Computed values

PBEsol against the same mixture gives NaIn2PS2 in I-4m2 (compare: mixture) a ΔE vs. competing-phase mixture (PBEsol) of 55 meV per atom.

r²SCAN+rVV10 gives CuAu-type CuGaTe2 a density of 5.99 g/cm³, an energy relative to competing phases of 8 meV per atom and an energy of cohesion of 3.35 eV per atom. Measurements on CuGaTe2 (I-42d) find a cohesive energy of 3.239 eV per atom (heat of atomization). Measurements on CuGaTe2 (chalcopyrite, I-42d) find a density of 5.99 g/cm³.

r²SCAN+rVV10 predicts that LiBe2(BO3)F2 in P1 has a formation enthalpy of -3.02 eV per atom.

r²SCAN gives Sr3Mg2Cu2P4 in P-3m1 an ion-clamped dielectric constant (r²SCAN) of 8.81.